Simulation summary

1. the aqueous oxidation of the Si-Ge bond of Si(OH)3-Ge(SiH3)3 (a cluster model of SiGe) by HO2⁻, 3 further explicit waters, etchant at 1 mol/L, multistep oxidation: ωB97M-V/SMD//B3LYP-D4 (remark: this method missed its lab check) E$_{elec}$(RC) rel. to isolated reactants -60.7 kJ/mol, TS1 electronic energy relative to the free reactants (Si-O bond forms) -50.4 kJ/mol, electronic energy of INT1 (adduct) relative to the isolated reactants -83.0 kJ/mol, electronic energy of the silicon–germanium bond cleavage transition state (TS2) referenced to the infinitely separated reactants -77.8 kJ/mol, electronic energy of the second intermediate (bond cleaved, new group on the central atom) relative to the separated reactants -120.7 kJ/mol, electronic energy of the third transition state relative to the separated reactants (Ge-O forms and O-O breaks) -76.2 kJ/mol